DFT results

Crystal & Symmetry & Functional & Calculated band gap [eV] \\
\hline
GaNiPtLi & #216 & TM & 0.00 \\